Q: What does r2SCAN ΔSCF on r2SCAN+rVV10 geometries give for a Hf atom (bonded to 4 Cl, and to C of the surface) of intact adsorbed HfCl4 on bare (100) face of diamond, reconstructed 2×1 with symmetric dimers (surface coverage 0.99 nm⁻²) (remark: its lab check passed, but had no case like this; a lower magnetic state wasn't used; its calibration, in a metal, may not carry over; less sure, as electrons probably drifted into a level that the hole pulls down; less sure for a transition metal in a compound)?
A: The Hf 4f7/2 binding energy (referenced to the vacuum level of the adsorbate-free surface, calibrated to one measured line) is 22.53 eV.

Q: What does ωB97M-V/C-PCM//B3LYP-D4 give for the aqueous cleavage of the Ti-N bond of Ti(OOH)(OH)2-NHTi(OH)3 (a cluster model of titanium nitride in peroxide) by HF (3 additional explicit water molecules, 1 M etchant, pathway in which the metal first binds the incoming group) (remark: this method missed its lab check; includes the metal's uptake of water; the metal may hold too few waters; forms with a further bridge, which can be much lower, were left out)?
A: The G_rel of the reactant complex (RC) at 25 °C, with the infinitely separated reactants set to zero is -20.7 kJ/mol, the first transition-state free energy referenced to the reactants at infinite separation (titanium–fluorine bond formation, 25 °C) is -11.0 kJ/mol, the relative free energy of TS2 at 25 °C (Ti-N cleavage, separated reactants taken as zero) is -30.8 kJ/mol and the G(product complex) − G(separated reactants) at 25 °C is -129.4 kJ/mol.